Computed values

Sr2InTaO6 (P21/c); DFT-r2SCAN; bulk modulus K: 161 GPa
HgBeSi₂As₄ (I-4); r²SCAN+rVV10; bulk modulus K: 78 GPa
WRbO₃ (Pm-3m); DFT-r2SCAN; bulk modulus K: 220 GPa
AgCuPtPdNa₂ (P-1); DFT-r2SCAN; bulk modulus K: 84 GPa
Ta₄N₅ (I4/m); DFT-r2SCAN; bulk modulus K: 313 GPa
Cr2NbO3 (P4/mmm); DFT-r2SCAN; bulk modulus K: 214 GPa
Al (P6₃/mmc); DFT-r2SCAN; bulk modulus K: 93 GPa; vs measured: Al (fcc, Fm-3m): bulk modulus = 72 GPa (isothermal)
Tl3In5S8 (Cc); DFT-r2SCAN; bulk modulus K: 26 GPa
V₁₂TiN₃ (P-1); DFT-r2SCAN; bulk modulus K: 210 GPa
Ag6(TeO6)(O2) (R-3); DFT-r2SCAN; bulk modulus K: 46 GPa
Co₆O₁₂H₅ (P1); r²SCAN+U; bulk modulus K: 191 GPa
Sn₃Ti₄FeO₁₆ (C2/m); r²SCAN+U; bulk modulus K: 207 GPa